Computed values

W6Cr6B [Fd-3m]; PBE; unit cell dimension a 11.17 Å
CsTlPtCl3Br3 [R3m]; LDA; Hill shear modulus 11.88 GPa; Young's modulus (Voigt–Reuss–Hill average) 30.52 GPa; elastic tensor component C11 42.12 GPa; elastic tensor component C12 16.68 GPa; elastic tensor component C13 12.72 GPa
geikielite (magnesium titanate) [R-3], -1% biaxial strain in the (0001) plane; PBE; strain energy per atom 2.810 meV/atom; mean in-plane stress σ∥ (positive = tensile) -4.028 GPa
InGa3S4 [P3m1]; PBEsol+D3(BJ) (remark: doubtful: it includes the strain energy of another functional's geometry); formation enthalpy -0.68 eV per atom
WTe2 [R3m]; LDA (remark: without LO-TO splitting); highest-frequency Γ mode without LO–TO splitting 239 1/cm
In2O3 [C2/m], +2% biaxial strain in the (100) plane; PBEsol (remark: doubtful); mh* (harmonic average over directions) 2.308 m_e
Zn5S2Se2Te [R3m], -0.8% biaxial strain in the (0001) plane; PBEsol; unit cell dimension a 3.937 Å; c-axis length 49.01 Å; crystal density 5.123 g cm⁻³; mean nearest-neighbour (NN) spacing 2.389 Å; d_min(Se–first shell) 2.414 Å; maximum first-shell bond length around selenium 2.441 Å
magnesium chloride (MgCl2) [R-3m], on the lattice of FeCl2; rev-vdW-DF2; mean nearest-neighbour (NN) spacing 2.461 Å; average Mg-site bond length (6 nearest neighbors) 2.461 Å
AuGaSSe [Pmm2]; r2SCAN+rVV10; mean density of states in a window of roughly ±0.2 eV centred on EF 0.103 states/eV per atom
AuGa3 [Amm2], +4.5% biaxial strain in the (001) plane, other dimensions held; PBEsol; theoretical electronic band gap 0.00 eV
PdRuGe [P63/mmc], on the lattice of PdNiGe; LDA; mean density of states in a window of roughly ±0.2 eV centred on EF 0.706 states/eV per atom
PbTi2SnO6 [P4/mmm]; PBEsol; mh* (harmonic average over directions) 0.386 m_e
In4GaP2As3 [R3m], +0.5% biaxial strain in the (11-20) plane; GFN1-xTB (tight binding); strain energy per atom 0.356 meV/atom; mean in-plane stress σ∥ (positive = tensile) 0.443 GPa
Mg2SnSiO6 [R3]; rigid-ion Morse (force field); V/N 10.3 Å³/atom
Mg3Ni3As4 [P-43m]; PBE (remark: doubtful); mean density of states in a window of roughly ±0.2 eV centred on EF 0.570 states/eV per atom
Sc2InGaN4 [Pmm2], +1% biaxial strain in the (001) plane, other dimensions held; LDA; mh* (harmonic average over directions) 0.603 m_e
Pb2TiNbO6 [P4/mmm], -4.5% uniaxial strain along [110]; PW91; mean density of states in a window of roughly ±0.2 eV centred on EF 0.246 states/eV per atom; uniaxial stress (+ tensile, − compressive) -8.523 GPa
Hf5Zr5Pt6 [Amm2], +1.5% biaxial strain in the (001) plane, other dimensions held; PBEsol; mean density of states in a window of roughly ±0.4 eV centred on EF 0.988 states/eV per atom; strain energy per atom 9.367 meV/atom; mean in-plane stress σ∥ (positive = tensile) 5.179 GPa
TlBiS2 [R-3m], -2.4% uniaxial strain along [11-20]; PBE; theoretical min. direct gap 0.299 eV [experimental value: unstrained TlBiS2 (R-3m): band gap 0.4 eV]
Tl4GeSnF12 [P-3m1]; LDA; formation enthalpy -2.38 eV per atom
TbAl4 [Imma], -3% biaxial strain in the (001) plane; PBEsol; unit cell dimension a 4.262 Å; lattice parameter b 5.975 Å; c-axis length 13.86 Å; crystal density 5.024 g cm⁻³; mean nearest-neighbour (NN) spacing 2.729 Å; d_min(Al–first shell) 2.578 Å [experimental value: unstrained TbAl4 (phase not stated): density 4.661 g/cm³ (X-ray density)]
cubic perovskite PTO, at 12 GPa; PBE; theoretical min. direct gap 1.588 eV
SrSiSb [R3]; HSE06; theoretical electronic band gap 0.00 eV
InGaN2 [R3m], +0.5% uniaxial strain along [0001]; PBEsol; unit cell dimension a 3.346 Å; c-axis length 16.63 Å; crystal density 6.566 g cm⁻³; mean nearest-neighbour (NN) spacing 1.995 Å; d_min(In–first shell) 2.108 Å; maximum first-shell bond length around indium 2.172 Å